DFT results

crystal; theory; remark; result
trigonal Pr2O3(01-11) with a hexagonal AlN(11-20) overlayer; r²SCAN+rVV10; -; "ideal work of separation (W_sep) 2.42 J/m^2; shortest film–substrate distance 1.84 Å; dipole potential step across the interface 1.81 eV"
Fm-3m Pt(111) on P-421c Pd4S(110); r²SCAN+rVV10; -; "ideal work of separation (W_sep) 3.52 J/m^2; shortest film–substrate distance 2.64 Å; contact potential difference V_CPD 1.05 eV"
orthorhombic FeSe2(001) with a hexagonal WS2(0001) overlayer; r²SCAN+rVV10; -; "ideal work of separation (W_sep) 0.327 J/m^2; shortest film–substrate distance 3.26 Å; dipole potential step across the interface 0.0366 eV"
Mo(110)/orthorhombic perovskite-structured CaTiO3(100) interface; r²SCAN+rVV10; this method failed a lab check: a work of adhesion's change between two substrates; "separation work 2.03 J/m^2; work of adhesion (limited to the metal's work of cohesion) 2.03 J/m^2; θ_c 113 °"
monoclinic Ga4GeO8(001) with a TiO2(100) [P4_2/mnm] overlayer; r²SCAN+rVV10; -; "ideal work of separation (W_sep) 1.49 J/m^2; shortest film–substrate distance 1.89 Å; dipole potential step across the interface -0.650 eV"
cubic CdTe(110) with a cubic K2O(110) overlayer; r²SCAN+rVV10; -; "ideal work of separation (W_sep) 0.968 J/m^2; shortest film–substrate distance 2.16 Å; dipole potential step across the interface -3.18 eV"
SiC(110) [F-43m] with an orthorhombic MgB4(101) overlayer; r²SCAN+rVV10; -; "ideal work of separation (W_sep) 2.68 J/m^2; shortest film–substrate distance 1.63 Å; dipole potential step across the interface -1.91 eV"
fluorite-type HgF2(100) with a tetragonal SnF4(001) overlayer; r²SCAN+rVV10; -; "ideal work of separation (W_sep) 0.711 J/m^2; shortest film–substrate distance 2.58 Å; dipole potential step across the interface 0.495 eV"
Cmcm ZrSi(010) on F-43m ZnS(100); r²SCAN+rVV10; this method failed a lab check: work of separation; ideal work of separation (W_sep) 1.44 J/m^2
cubic BaZrO3(100) with a cubic SrTe(100) overlayer; r²SCAN+rVV10; -; "ideal work of separation (W_sep) 0.640 J/m^2; shortest film–substrate distance 2.64 Å; dipole potential step across the interface 0.995 eV"
cubic BaSe(100) with a cubic KMgF3(110) overlayer; r²SCAN+rVV10; -; "ideal work of separation (W_sep) 0.433 J/m^2; shortest film–substrate distance 2.63 Å; dipole potential step across the interface 0.211 eV"
cubic NaBr(100) with a cubic LiBr(100) overlayer; r²SCAN+rVV10; -; "ideal work of separation (W_sep) 0.192 J/m^2; shortest film–substrate distance 2.68 Å; dipole potential step across the interface 0.335 eV"
rhombohedral NaLuS2(10-14) with a cubic KCl(100) overlayer; r²SCAN+rVV10; -; "ideal work of separation (W_sep) 0.265 J/m^2; shortest film–substrate distance 2.80 Å; dipole potential step across the interface -0.706 eV"
P4/mmm NbIr(101) on Fddd TiGe2(001); r²SCAN+rVV10; -; "ideal work of separation (W_sep) 4.33 J/m^2; shortest film–substrate distance 2.58 Å; contact potential difference V_CPD -0.161 eV"
P63/m Ti3Se4(10-10) on 4H SiC(11-20); r²SCAN+rVV10; this method failed a lab check: work of separation; ideal work of separation (W_sep) 1.44 J/m^2
orthorhombic SrSnO3(010) with a cubic RuAl(100) overlayer; r²SCAN+rVV10; this method failed a lab check: work of separation; ideal work of separation (W_sep) 2.91 J/m^2
cubic TiRu(110) with a cubic HfN(100) overlayer; r²SCAN+rVV10; -; "ideal work of separation (W_sep) 3.37 J/m^2; shortest film–substrate distance 2.25 Å; contact potential difference V_CPD -2.33 eV"
F-43m CuBr(110) on R-3c RhF3(10-14); r²SCAN+rVV10; -; "ideal work of separation (W_sep) 1.19 J/m^2; shortest film–substrate distance 1.89 Å; dipole potential step across the interface -2.17 eV"
Pt(001)/monazite-structured LaPO4(010) interface; r²SCAN+rVV10; this method failed a lab check: a work of adhesion's change between two substrates; "separation work 0.770 J/m^2; work of adhesion (limited to the metal's work of cohesion) 0.766 J/m^2; θ_c 134 °"
orthorhombic Ru5Si3(010) with a rutile RuO2(100) overlayer; r²SCAN+rVV10; -; "ideal work of separation (W_sep) 2.86 J/m^2; shortest film–substrate distance 1.69 Å; contact potential difference V_CPD 1.07 eV"
R-3c Cr2O3(01-12) on R-3c Al2O3(01-12), fit 2; r²SCAN+rVV10; -; "ideal work of separation (W_sep) 4.13 J/m^2; shortest film–substrate distance 1.86 Å; dipole potential step across the interface -0.223 eV"
V(110)/rhombohedral trifluoride-structured AlF3(01−12) interface; r²SCAN+rVV10; this method failed a lab check: a work of adhesion's change between two substrates; "separation work 1.10 J/m^2; work of adhesion (limited to the metal's work of cohesion) 1.10 J/m^2; θ_c 128 °"
Re(0001)/rock salt-structured HfN(110) interface; r²SCAN+rVV10; -; "separation work 4.40 J/m^2; work of adhesion (limited to the metal's work of cohesion) 4.40 J/m^2; θ_c 68.1 °; vertical distance across the interface 2.14 Å"
hexagonal InN(11-20) with a cubic NaCl(110) overlayer, coincidence cell 2; r²SCAN+rVV10; -; "ideal work of separation (W_sep) 0.750 J/m^2; shortest film–substrate distance 2.25 Å; dipole potential step across the interface -1.31 eV"